Calculated properties

crystal  system  method  remark  result
interstitial O in amorphous Ga-Zn oxide (Ga:Zn = 5:1)  at a site where it rests at charge 0 as a peroxide ion, with O bonded to Ga at 1.84 Å, and O bonded to Ga at 1.87 Å, Ga at 1.93 Å  DFT (r2SCAN)  a learned potential made the glass; not checked against measurements, and a related check on crystals missed; the RPA puts such levels lower in energy; one site in one model  trap depth E_c − E_t (0/-2) 1.42 eV
substitutional nitrogen impurity (N_O) in amorphous InGaZnO4 prepared by melt quenching at 3 K/ps  at an O site originally bonded to Ga at 1.88 Å, Zn at 2.02 Å, Zn at 2.10 Å, In at 2.29 Å, Fermi level at the conduction band minimum, against ½N2 and ½O2  DFT (r2SCAN)  a learned potential made the glass; not checked against measurements, and a related check on crystals missed; a single hole may be bound too weakly; one site in one model  E_f (q = 0) 4.40 eV
bare Ru(0001) vs. methylated amorphous SiO2 standing in for SiOCH, σ(Si-CH3) = 2.8 nm⁻², σ(OH) = 1.4 nm⁻²  initial uptake of (benzene)(1,3-cyclohexadiene)ruthenium after the inhibitor acetylacetone (enol) (100 Pa; a full layer wherever it stays), precursor at 10 Pa  transition-state theory on r²SCAN+rVV10 (no better than guessing on published processes)  this method missed its lab check on sticking probabilities; first steps on ideal surfaces, not a film's selectivity; one patch of a glass that a learned potential made; the limits are for a further step that takes 1 s or no time; the slab may have a lower form; this approach missed its lab check on selectivity; uptake on Ru(0001) may be too high; uptake on SiOCH may be too low  lower bound on log10(r_uptake on Ru(0001) / r_uptake on SiOCH) at 150 °C 2.1; lower bound on log10(r_uptake on Ru(0001) / r_uptake on SiOCH) at 250 °C 1.9; lower bound on log10(r_uptake on Ru(0001) / r_uptake on SiOCH) at 350 °C 1.8; upper limit of the log10 uptake-rate ratio Ru(0001)/SiOCH at 150 °C 4.6; upper limit of the log10 uptake-rate ratio Ru(0001)/SiOCH at 250 °C 6.4; upper limit of the log10 uptake-rate ratio Ru(0001)/SiOCH at 350 °C 7.8
Cr–W pair (neutral atoms, isolated)  lowest electronic state found, relative to the separate atoms  scalar-relativistic ωB97M-V  not checked against measurements  interatomic potential at 0.3 Å 9825.6 eV; interatomic potential at 0.35 Å 6540.0 eV; interatomic potential at 0.4 Å 4441.6 eV; interatomic potential at 0.45 Å 3089.8 eV; interatomic potential at 0.5 Å 2208.2 eV; interatomic potential at 0.6 Å 1194.8 eV